[DFT-LDA] wurtzite GaN with Sc on 50% of the cation sites, stress-free, one quasi-random Ga24Sc24N48 cell, uniform polarization reversal through the layered hexagonal structure (remark: the same calculation in r2SCAN+rVV10 missed its lab check; real films switch at far lower fields): intrinsic coercive field for forward switching, from the steepest slope of the energy path = 6.7 MV/cm, backward intrinsic coercive field (maximum-slope estimate from the switching path) = 6.6 MV/cm
[rev-vdW-DF2] surface reaction CH3OH_ads → CH3_ads + OH_ads over Ru(0001) (remark: this method missed its lab check): activation barrier relative to the adsorbed reactant = 1.68 eV, energy of the activated complex relative to the reactant in the gas phase = 0.92 eV
[ωB97M-V//ωB97X-D3(BJ)] gas-phase dissociative electron attachment e⁻ + ZrCp(OH) → Zr(OH)⁻ + Cp (remark: not checked against measurements): 0 K thermochemical limit for the reaction = 4.04 eV
[HSE] anatase TiO2 (I41/amd), Fe on Ti's site: d_min(Fe–O), q = -1 = 1.98 Å, Fe dopant offset from the lattice site at q = -1 = 0.01 Å, d_min(Fe–O), q = -2 = 2.04 Å, Fe dopant offset from the lattice site at q = -2 = 0.01 Å
[r²SCAN] amorphous indium gallium zinc oxide with an atomic ratio of In:Ga:Zn = 10:1:1, O atom (bonded to 3 In and 1 Ga; 3.83 Å from the defect) at interstitial H (charge -1; as H on metal; nearest metals In at 1.8 Å, In at 2.0 Å, Ga at 3.2 Å, In at 3.3 Å and Zn at 3.5 Å) (remark: such values missed their lab check; a learned potential made the glass; usually not the lowest form at this charge): ¹⁷O quadrupole coupling constant (C_Q) = 1.51 MHz, quadrupolar asymmetry = 0.87
[LAK + Landauer transport] interstitial C at the asymmetric 52.2° grain boundary (3 -4 0)/(2 -11 10) (Σ75) in fcc Rh, site ranked 45 of 141 from the most stable by a learned potential, 0.92 solute atoms per nm² (remark: the same calculation in r2SCAN missed its lab check on pure metals' clean boundaries): solute contribution to the specific grain boundary resistance = 0.019 fΩ m², specific resistance (resistance × area) = 0.422 fΩ m², average electron reflection coefficient, incident from the (3 -4 0) grain = 49.9 %, average electron reflection coefficient, incident from the (2 -11 10) grain = 49.5 %, G/A (Landauer) = 1.178 ×10¹⁵ S/m²
[scalar-relativistic r²SCAN] isolated neutral Sc–Bi diatomic system, lowest electronic state found, positive when Bi carries the partial positive charge: dipole moment at a separation of 0.3 Å = 2.90 D, dipole moment at a separation of 0.35 Å = 2.73 D, dipole moment at a separation of 0.4 Å = -0.83 D, dipole moment at a separation of 0.45 Å = -1.77 D, dipole moment at a separation of 0.5 Å = -2.39 D, dipole moment at a separation of 0.6 Å = -4.04 D
[PBE0-D3(BJ)//ωB97X-D3(BJ)] gas-phase dissociative ionization e⁻ + TaO(OMe)3 → TaO(OMe)2⁺ + OCH3 + 2 e⁻ (remark: not checked against measurements): 0 K thermochemical limit for the reaction = 12.01 eV
[r²SCAN+rVV10] hydroxylated (101) face of α-cristobalite SiO2 with 4.9 OH nm⁻² present as single silanols, band of the skeletal bend at N bonded to two C and Hf (mixed with the Hf-N stretch of N bonded to two C and Hf; rock of CH3 bonded to N; one mode per cell) at the reacting site before the step O-Hf(C5H5)(NMe2)2* → O-HfH(C5H5)(NMe2)* + MeN=CH2 (earlier: HfCp(NMe2)3 binds at O-H and loses NMe2 as HNMe2), computational cell 1.6 nm² in area (remark: not checked against measurements): infrared intensity per cell for polarization perpendicular to the surface = 0.3 km/mol
[rev-vdW-DF2//r²SCAN+rVV10] fluorinated (-111)-oriented slab of monoclinic HfO2 with 18.3 × 10¹⁴ fluorine atoms per cm², reaction Hf* + F* + SiH4(g) → HfH* + SiH3F(g) at a top Hf atom (originally bonded to already come out onto the surface, 6.3 Å from its site, and has 6 F), on a reconstructed surface, cell area 1.31 nm² (remark: not checked against measurements; the surface has many rebuilt forms, and lower ones may exist; the surface is metastable, as it has a lower form): reaction energy of ligand uptake = 1.23 eV
[PBE0-D3(BJ)//ωB97X-D3(BJ)] the gas-phase dissociative ionization e⁻ + AuCl(PF3) → Au(PF3) + Cl⁺ + 2 e⁻ (remark: not checked against measurements): 0 K thermochemical limit for the reaction = 17.47 eV
[optB88-vdW//rev-vdW-DF2] surface reaction CH3C(O)NC_ads → CH3CO_ads + CN_ads over Ir(111) (remark: not checked against measurements): ΔE_rxn (species adsorbed separately) = 0.30 eV